Computed values

r2SCAN run on Ra₃In₂O₅Br₂ in I4/mmm finished: per-atom electron population of the occupied In(5s) states = 0.6, barycentre of the filled part of the In 5s band referenced to the valence band edge Ev = -4.86 eV, per-atom electron population of the occupied In(5p) states = 0.8, barycentre of the filled part of the In 5p band referenced to the valence band edge Ev = -2.82 eV, per-atom electron population of the occupied O(2p) states = 5.2, barycentre of the filled part of the O 2p band referenced to the valence band edge Ev = -1.40 eV
r2SCAN run on HfRh₂Pd in P4/mmm finished: E_f = -0.78 eV/atom
r2SCAN run on HfVGa in Imma finished: C11 = 177 GPa, C12 = 64.4 GPa, C13 = 91.0 GPa, C22 = 241 GPa, C23 = 83.1 GPa, C33 = 220 GPa
r2SCAN+rVV10 shifted to the HSE06 gap run on AgGa₂Te₃I in Cm finished: real part of the refractive index for E ∥ b at 589 nm = 2.92, 589 nm refractive index for polarization 9° off the c-axis = 3.17, index of refraction at 589 nm approximately perpendicular to the bc-plane = 3.25
r2SCAN run on wurtzite AlAs in P6₃mc finished: electron DOS effective mass = 2.1 m_e, conduction band effective density of states Nc at 300 K = 7.9e+19 cm⁻³, energy difference between the first and second conduction bands = 0.17 eV, valence-band hole effective mass = 0.82 m_e, effective hole mass for density of states calculations = 1.3 m_e, effective density of states in the valence band at 300 K = 3.8e+19 cm⁻³
r2SCAN+U+rVV10 shifted to the HSE06 gap run on Sn₂VI₆ in C2/m finished: 589 nm refractive index for polarization 37° off the c-axis = 2.66, real part of the refractive index for E ∥ b at 589 nm = 2.76, refractive index for 589 nm light polarised at an angle of 51° to the a-axis = 2.79
r2SCAN+U run on RaLa₂Fe₂O₇ in I4/mmm finished: electron DOS effective mass = 29 m_e, conduction band effective density of states Nc at 300 K = 3.9e+21 cm⁻³, separation between the lowest conduction band and the next one of the same spin = 0.00 eV, valence-band hole effective mass = 1.2 m_e, effective hole mass for density of states calculations = 2.8 m_e, effective density of states in the valence band at 300 K = 1.2e+20 cm⁻³
r2SCAN run on BaMgO₂ in Cmcm finished: VB1–VB2 splitting = 0.15 eV